| Crystal | Case | Theory | Remark | X-ray absorption onset E$_{onset}$ at the O K edge (0.25 Mb criterion) [eV] | Normalized first moment of the O K-edge XAS spectrum over 528–548 eV [eV] | Energy position of peak 1 of 3 in the O K-edge X-ray absorption near-edge structure [eV] | O K-edge absorption peak energy (2nd of 3 peaks) [eV] | Energy position of peak 3 of 3 in the O K-edge absorption spectrum [eV] |
|---|---|---|---|---|---|---|---|---|
| low-density non-crystalline InGaZnO$_4$ (mass density 5.53 g/cm³) | O atom (neighbours Ga at 1.83 Å (which has 4 O), Zn at 2.05 Å (5 O), Zn at 2.20 Å (5 O), In at 2.27 Å (6 O); 3.55 Å from the defect) at an O vacancy (charge +2; the missing O was bonded to 1 In, 2 Ga and 1 Zn; nearest metals In at 2.4 Å, Ga at 2.5 Å, Zn at 2.5 Å, Ga at 2.7 Å and Ga at 3.3 Å), convolved with a 1 eV broadening function, energies calibrated on the observed peak of ZnO | r2SCAN with half a core hole | such values missed their lab check; a learned potential made the glass | 531.67 | 538.91 | 534.0 | 536.4 | 540.9 |